Computed values

Cs₂SiH₆ (space group Fm3̄m, #225)
functional: the RPA on a reaction (on r²SCAN's orbitals, with some energies from r²SCAN)
remark: with the correction of another form of a product
mean energy to give off all its H2 by the RPA: 0.72 eV per molecule